Computed values

Within PET-OMAD-S (machine-learned potential), BaLa3 [P4/mmm, #123] (remark: doubtful: it relaxed to a cell whose proportions differ from the given one's by over 8%) is found to have an average volume per atom of 38.5 Å³ per atom.